With DFT-HSE06, we obtain for S substituting for P in In3NP2 in Imm2 (1 in 10) a substitutional energy of -0.34 eV.
With DFT-PBEsol, we obtain for a N atom occupying a C lattice site (N_C) (next to 5 Hf and 1 Mo) in MoHf3C4 in P-1 (1 in 16) a substitutional energy of -1.90 eV.
With PET-OMAD-S (machine-learned potential), we obtain for a Ta atom occupying a Zr lattice site (Ta_Zr) in InIr2Zr in P4/mmm (1 in 8) a substitutional energy of 1.41 eV.
Calculations on a Sb atom occupying a Si lattice site (Sb_Si) (site 2 of 2) in Ti5Si4 in P4_12_12 (1 in 16) with r2SCAN+D3(BJ)-ATM+SOC (remark: doubtful: it includes the strain energy of another functional's geometry) yield a substitutional energy of 0.91 eV.
Calculations on a Pd atom occupying a Sb lattice site (Pd_Sb) (site 2 of 2) in trigonal GeSb4Te7 (1 in 16) with DFT-r2SCAN (remark: doubtful: it includes the strain energy of another functional's geometry) yield a substitutional energy of 0.39 eV.
Calculations on Cu substituting for Ag (site 2 of 2) in Sc3PdAg3O8 in C2/m (1 in 6) with DFT-HSE06 yield a substitutional energy of -0.39 eV.
Calculations on a P atom occupying a N lattice site (P_N) in Y5N in R-3m (1 in 4) with MS-B86bl (remark: doubtful: it includes the strain energy of another functional's geometry) yield a substitutional energy of 0.47 eV.
With WC, we obtain for a Ba atom occupying a K lattice site (Ba_K) (12-fold site) in CrK3O8 in I-42m (1 in 6) (remark: doubtful: it includes the strain energy of another functional's geometry) a substitutional energy of -1.31 eV.